Simulation summary

compound	symmetry	case	functional	remark	formation energy [eV]
W4MoS5Se5	Cm	neutral Se-on-S antisite (site 4 of 5), 30-atom cell, from the pure elements	DFT-PBEsol	doubtful: it includes the strain energy of another functional's geometry	0.7
intermetallic BaSn₃	P6₃/mmc	neutral point defect Va_Sn, 24-site supercell, μ_Sn at the Sn-rich limit	PET-OMat-S (machine-learned potential)	-	0.4
Ti₂CN	P4/mmm	neutral point defect Va_N, relative to the pure elements, supercell of 32 atoms	PET-OMat-S (machine-learned potential)	-	2.8
titanium nickel germanide TiNiGe	Pnma	neutral point defect Va_Ni, relative to the pure elements, supercell of 24 atoms	PET-OMat-S (machine-learned potential)	-	1.4
lithium tantalum niobium oxide Li₂TaNbO₆	R3	neutral point defect Va_Li (site 1 of 2), relative to the pure elements, supercell of 40 atoms	DFT-r2SCAN	-	5.6
BiSb₃Te₆	Cm	neutral point defect Va_Te (site 6 of 6), relative to the pure elements, supercell of 30 atoms	r²SCAN+rVV10	doubtful: it includes the strain energy of another functional's geometry	1.7
calcium magnesium hydride CaMg₃H₈	Immm	neutral point defect Va_Mg (site 1 of 2), relative to the pure elements, supercell of 24 atoms	PET-OMat-S (machine-learned potential)	-	4.5
cesium gold selenide CsAuSe	Cmcm	neutral point defect Cs_Au, relative to the pure elements, supercell of 24 atoms	TPSS	doubtful: it includes the strain energy of another functional's geometry	-0.6
WMo3Te8	Pmm2	neutral Mo interstitial, 24-atom cell, from the pure elements	rev-vdW-DF2	-	2.9
potassium copper selenide KCu₄Se₃	P4/mmm	neutral point defect Va_K, relative to the pure elements, supercell of 32 atoms	DFT-r2SCAN	-	2.5
barium zirconium titanium oxide Ba₂ZrTiO₆	Fm3̄m	neutral point defect Va_Ba, relative to the pure elements, supercell of 40 atoms	DFT-PBE	doubtful: it includes the strain energy of another functional's geometry	8.2
HfNbCN	R3m	neutral point defect Hf_Nb, relative to the pure elements, supercell of 28 atoms	MACE-MPA-0 (machine-learned potential)	-	-1.3
Sn₃S₅Se	P3m1	neutral point defect Va_S (site 2 of 5), relative to the pure elements, supercell of 36 atoms	PBE+D3(BJ)	-	1.8
niobium molybdenum carbide NbMoC₂	P3̄m1	neutral point defect Nb_Mo, relative to the pure elements, supercell of 36 atoms	r²SCAN+rVV10	doubtful: it includes the strain energy of another functional's geometry	-0.5
novgorodovaite (CaCH₂O₃Cl)	-	neutral point defect Va_Ca, relative to the pure elements, supercell of 32 atoms	DFT-PBE	-	7.5
Mg₂GeSiN₄	Pc	neutral point defect Va_N (site 4 of 4), relative to the pure elements, supercell of 32 atoms	PBEsol+D3(BJ)	doubtful: it includes the strain energy of another functional's geometry	4.4